Simulation summary

HSE06-D3(BJ)//r²SCAN+rVV10 predicts that the reaction Al* + 3 F* + 3 Hhfac(g) → Al vacancy + Al(hfac)3(g) + 3 HF(g) at a top Al atom (originally bonded to 5 F) on amorphous AlF3 (1.39 nm² surface cell) (remark: r2SCAN+rVV10 missed its lab check on which materials etch; one site of one small amorphous model) has an overall reaction energy per atom removed of 2.47 eV.
one-shot HSE06 on r²SCAN+rVV10 orbitals and geometries predicts that a free-standing (110) film of 8 cation layers cut from polar orthorhombic (Pca21) ZrO2 (polar axis c, with 3 × (O replaced by 2 F) on each face per 37 Å² cell) (remark: not checked against measurements; it may have no barrier to the lower form; only metastable) has a surface energy (mean of both faces, relative to the crystal and free HF and H2O at 0 K) of -0.82 J/m2, an energy relative to the bulk monoclinic (P21/c) phase and free HF and H2O at 0 K of -174.2 meV per cation, an energy change from the bare film (per O replaced by 2 F, taking up HF and giving off H2O, negative if favorable) of -1.815 eV and a change in ionisation energy from the bare film (from the bulk band edge, mean of both faces) of 3.47 eV.
RPBE + transition-state theory with a kT/h prefactor gives a threefold-coordinated Si atom with one dangling bond and three N neighbours, near the interface between Si3N4 and the polar faces of Al0.25Ga0.75N (5.1 Å into the amorphous Si3N4 from interface 2, the N face, (000-1), of Al0.25Ga0.75N against Si3N4, total charge 0, reaction: Si• + HF → Si-F + H) (remark: one path at one site in one model; a higher saddle may be missing; more than one step, with one saddle converged; not checked against measurements) a log10 of the zero-point-corrected reverse rate per second (at 125 °C) of 8.2 and a log10 of the zero-point-corrected reverse rate per second (at 400 °C) of 10.3.
rev-vdW-DF2//r²SCAN+rVV10 predicts that the reaction N-H* + HfCl4 → N-HfCl3* + HCl (first ligand exchange) on aminated monoclinic HfO2(001), with 3.8 bridging NH2 and 3.8 bridging OH per nm² (1.06 nm² cell) (remark: not checked against measurements) has an adsorption energy before reaction (negative if bound) of -1.95 eV and a reaction energy (from the separated reactants to the separated products, at the best site found) of -0.65 eV.
DFT (r2SCAN) predicts that Ti_i in diamond cubic elemental silicon (remark: this charge state isn't settled) has a distance from the Ti atom to its nearest neighbour, Si (charge 0) of 2.42 Å.
rev-vdW-DF2 predicts that N2H4/H(1 ML, fcc)/Ru(0001) (undissociated, 0.99 molecules/nm²) (remark: not checked against measurements) has an adsorption energy (negative if bound) of -0.59 eV.
B2GP-PLYP-D3(BJ)//ωB97X-D3(BJ) predicts that the gas-phase dissociative ionization e⁻ + Ir(allyl)(CO)2 → Ir(allyl)(CO) + CO⁺ + 2 e⁻ (remark: not checked against measurements) has a thermochemical threshold energy at 0 K of 16.64 eV.
ωB97M-V//r²SCAN+rVV10 gives the reaction SiH4(g) + H* → SiH3* + H2(g) (exchange with a surface group; the molecule's Si atom gives one of its own H atoms to the leaving group, and takes the surface's) at a surface Si atom on H-covered 4H-SiC(0001) (0.98 nm² cell) (remark: not checked against measurements; the saddle covers only part of the step) an activation barrier (from the adsorbed state) of 2.51 eV, a transition-state energy (relative to the separated reactants) of 2.34 eV, a reverse barrier (from the adsorbed products) of 0.54 eV and an overall barrier (largest rise from any state to a later one, desorption included) of 2.51 eV.
ωB97M-V//ωB97X-D3(BJ) predicts that the gas-phase dissociative ionization e⁻ + InMe(AsH3) → InMe⁺ + AsH3 + 2 e⁻ (remark: not checked against measurements) has a thermochemical threshold energy at 0 K of 7.51 eV.
binary-encounter-Bethe (BEB) theory on Hartree-Fock orbitals with an ωB97M-V threshold predicts that gaseous HfCl3(OMe) (name: trichloro(methoxo)hafnium) (remark: not checked against measurements; Hartree-Fock's electronic state may differ from DFT's) has a total electron-impact ionization cross section at 100 eV of 16.0 Å², a total electron-impact ionization cross section at 200 eV of 12.8 Å², a total electron-impact ionization cross section at 500 eV of 7.52 Å² and a total electron-impact ionization cross section at 1000 eV of 4.56 Å².
PBE0-D3(BJ) predicts that the gas-phase reaction TaF5 + SiH4 → TaHF4 + SiH3F (remark: not checked against measurements) has a reaction enthalpy at 298 K of 52.4 kJ/mol and a reaction entropy at 298 K and 1 bar of 24 J/(mol K).
DFT (PBEsol) gives charge-compensated Lu-doped tetragonal HfO2 (P42/nmc) with Lu on 6.25% of cation sites and vacancies on 1.56% of O sites (unstressed, disorder represented by a single Hf30Lu2O63 quasirandom cell) (remark: the same calculation in r2SCAN+rVV10 missed its lab check; functionals disagree widely) a mean static permittivity (at fixed strain) of 60.1, a lowest principal static permittivity (at fixed strain) of 20.7, a middle principal static permittivity (at fixed strain) of 75.9 and a highest principal static permittivity (at fixed strain) of 83.6.
CCSD(T)//ωB97X-D3(BJ) gives the gas-phase dissociative electron attachment e⁻ + Sb(vinyl)2 → Sb(vinyl) + C2H3⁻ (remark: not checked against measurements) a thermochemical threshold energy at 0 K of 1.99 eV.
CCSD(T)//ωB97X-D3(BJ) predicts that the gas-phase ion-pair formation e⁻ + AlBr3(SMe2) → AlBr3⁻ + Me2S⁺ + e⁻ (remark: not checked against measurements) has a thermochemical threshold energy at 0 K of 8.36 eV.
RPBE predicts that an O vacancy near the interface of monoclinic HfO2(001) on amorphous SiO2 (0.6 Å into the amorphous SiO2 from interface 1, total charge 0, reaction: the O vacancy + H2 → 2 H on its cations) (remark: one path at one site in one model; not checked against measurements) has a forward barrier of 0.28 eV, a reverse barrier of 1.76 eV and a reaction energy (final less initial state) of -1.48 eV.
r²SCAN+rVV10 gives the removal of one surface atom as InF(g) on initially bare InP(110), after adsorbing 0.7 HF per nm² (1.47 nm² cell) (remark: not checked against measurements; an upper bound) a removal energy (at the easiest site found, with any ligands taken from the surface) of 2.82 eV.
r²SCAN (VASP) predicts that substitutional C on the Sb sublattice at an anti-phase boundary on (110) in gallium(III) antimonide [F-43m, No. 216] (q = -1) (remark: not checked against measurements) has a segregation energy (on the site nearest the fault plane, negative if bound) of 0.201 eV and a segregation energy (on the lowest site near the fault, negative if bound) of -0.006 eV.
ωB97M-V//ωB97X-D3(BJ) predicts that gaseous Al(NMe3) (name: (trimethylamine)aluminium) (remark: not checked against measurements) has a vertical ionization energy of 4.44 eV and an adiabatic ionization energy of 4.39 eV.
optB88-vdW//rev-vdW-DF2 gives cyclo[CCHCHCHCH] adsorbed on Ru/Si-terminated CsCl-type RuSi(110) (remark: the same calculation in rev-vdW-DF2 missed its lab check) a formation energy (against CH4(g) and H2(g)) of 5.68 eV.
harmonic transition-state theory on RPBE//rev-vdW-DF2 predicts that the reaction cyclo[C(CH3)CH2CH2CHCH]* → MeCpH* + H* on Pt(111) (MeCpH: 1-methylcyclopentadiene) has a log10 of the forward rate constant in s⁻¹ (200 °C) of 5.2, a log10 of the forward rate constant in s⁻¹ (300 °C) of 6.5, a log10 of the forward rate constant in s⁻¹ (400 °C) of 7.5 and a log10 of the backward rate constant in s⁻¹ (300 °C, per site at unit coverages) of 4.7.
CCSD(T)//ωB97X-D3(BJ) predicts that the reaction COCl2(g) + e⁻ → ClCO(g) + Cl⁻(g) (remark: not checked against measurements) has a thermochemical threshold energy at 0 K of -0.31 eV.
rev-vdW-DF2 predicts that SiBr4/C54-TiSi2(131) (Si/Ti-terminated, axis convention a < b < c) (remark: this method missed its lab check; a pose with a barely broken bond is lower; some starts fell apart, so it may be short-lived) has an adsorption energy (negative if bound) of -0.97 eV and a formation energy (against HBr(g), SiH4(g) and H2(g)) of -3.96 eV.
r²SCAN+rVV10 gives HfO2:La,Ta (6.25 and 6.25 cat%, respectively) in the monoclinic P21/c phase (unstressed, disorder represented by a single Hf28La2Ta2O64 quasirandom cell) a mean Bader charge of La of 2.14 e, a mean Bader charge of Hf of 2.72 e, a mean Bader charge of Ta of 3.03 e and a mean Bader charge of O of -1.35 e.
r²SCAN+rVV10 predicts that a surface C atom (bonded to 3 H, and to Si of the adsorbate; 0.8 Å below the adsorbate-free surface's top heavy atom) beside reacted SiF4 (split into CH3F3Si (with CH3 from the slab, with no bond to the surface) and F (on Si)) on (101) surface of α-cristobalite SiO2 bearing 2.4 trimethylsiloxy and 2.4 OH groups per square nanometer (adsorbed at an areal density of 0.61/nm²) (remark: one of several forms of this termination; other products may be lower) has a bond length C-H of 1.09 Å and a bond length C-Si (to the adsorbate) of 1.82 Å.